* HgZn3Se3Te (space group R3m, #160): HSE12 calculated band gap E_g 1.4 eV
* CdAgGaSe2S (space group P1, #1): GW (G0W0 from r2SCAN) calculated band gap E_g 1.0 eV
* NiAs-type SnCu (space group P63/mmc, #194): LAK calculated band gap E_g 0.0 eV
* LuCuO2 (space group P63/mmc, #194): optB88-vdW calculated band gap E_g 2.4 eV
* Y2HfP3 (space group P-3m1): HSE06 calculated band gap E_g 0.0 eV
* In2Ga2STe3 (space group P3m1, #156), +3% biaxial (0001) strain at constant perpendicular cell length: r2SCAN+D4 calculated band gap E_g 0.4 eV
* Sr2CuO2I (space group R-3m, #166): DD-PBE0 calculated band gap E_g 4.8 eV
* BaPd2Sb (space group R-3m): LDA+SOC calculated band gap E_g 0.0 eV